Simulation summary

Calculations on NbRh2Co (Ama2) with PBEsol (remark: without LO-TO splitting) yield a highest Γ-point phonon frequency of 268 cm⁻¹.
With PBEsol, we obtain for Al4CoRh2Ru (R-3m) (remark: without LO-TO splitting) a highest Γ-point phonon frequency of 363 cm⁻¹.
Calculations on IrCo3Ni3 (R3m) with SevenNet-0 (machine-learned potential) (remark: without LO-TO splitting) yield a highest Γ-point phonon frequency of 301 cm⁻¹.
With HSE06, we obtain for LuSi2Y (Amm2) (remark: without LO-TO splitting) a highest Γ-point phonon frequency of 359 cm⁻¹.
With PET-OMAD-S (machine-learned potential), we obtain for AgAlPbS4 (C2) (remark: without LO-TO splitting) a highest Γ-point phonon frequency of 439 cm⁻¹.
Calculations on Cu2GaLa (R-3m) with PET-OMat-S (machine-learned potential) (remark: without LO-TO splitting) yield a highest Γ-point phonon frequency of 208 cm⁻¹.
Calculations on BaNbSb2 (R-3m) with PBEsol (remark: without LO-TO splitting) yield a highest Γ-point phonon frequency of 206 cm⁻¹.
Calculations on C10H16N4O4 (P21/c) with HSE06+D3(BJ) (remark: without LO-TO splitting) yield a highest Γ-point phonon frequency of 3270 cm⁻¹.
Calculations on Cu2Si3 (P-3m1) with PET-OMAD-S (machine-learned potential) (remark: without LO-TO splitting) yield a highest Γ-point phonon frequency of 336 cm⁻¹.
With PBEsol, we obtain for MnFePdNi (P2/m) (remark: not the ground state; without LO-TO splitting) a highest Γ-point phonon frequency of 307 cm⁻¹.
Calculations on Hf2CrAg (P4/mmm) with PBEsol (remark: without LO-TO splitting) yield a highest Γ-point phonon frequency of 230 cm⁻¹.
With PBEsol, we obtain for NiMoSb2 (P63/mmc) (remark: without LO-TO splitting) a highest Γ-point phonon frequency of 241 cm⁻¹.
With rVV10, we obtain for C7H4NiO2S7 (C2/c) (at 4 GPa) (remark: without LO-TO splitting) a highest Γ-point phonon frequency of 3069 cm⁻¹.
With PET-OMat-S (machine-learned potential), we obtain for Co3MoNi3Ta (Amm2) (remark: without LO-TO splitting) a highest Γ-point phonon frequency of 279 cm⁻¹.
With PET-OMat-S (machine-learned potential), we obtain for Al7Nb2NiTi2 (Imm2) (remark: without LO-TO splitting) a highest Γ-point phonon frequency of 371 cm⁻¹.
Calculations on CrMoN2 (P4/mmm) with MACE-MPA-0 (machine-learned potential) (remark: without LO-TO splitting) yield a highest Γ-point phonon frequency of 348 cm⁻¹.
Calculations on a sheet of CdSnSeTe (-1% biaxial strain in its plane) with PET-OMat-S (machine-learned potential) (remark: without LO-TO splitting) yield a highest Γ-point phonon frequency of 164 cm⁻¹.
With PBEsol, we obtain for AlCo4U (F-43m) (remark: without LO-TO splitting) a highest Γ-point phonon frequency of 386 cm⁻¹.
With EAM (force field), we obtain for PtTa8 (I4/mmm) (remark: without LO-TO splitting) a highest Γ-point phonon frequency of 152 cm⁻¹.
Calculations on Y2SeH4 (R-3m) with MACE-MPA-0 (machine-learned potential) (remark: without LO-TO splitting) yield a highest Γ-point phonon frequency of 1145 cm⁻¹.
Calculations on C12H4Br4O2 (P21/c) (at 2 GPa) with r²SCAN+D3(BJ) (remark: without LO-TO splitting) yield a highest Γ-point phonon frequency of 3232 cm⁻¹.
With PET-OMat-S (machine-learned potential), we obtain for Ni4Sc3Zn2 (C2/m) (remark: without LO-TO splitting) a highest Γ-point phonon frequency of 256 cm⁻¹.
Calculations on C16H22Se8 (P-1) with rVV10 (remark: without LO-TO splitting) yield a highest Γ-point phonon frequency of 3036 cm⁻¹.
With PBEsol, we obtain for neptunium (Np) (P4/nmm) (+1.2% biaxial strain in the (001) plane) (remark: without LO-TO splitting) a highest Γ-point phonon frequency of 138 cm⁻¹.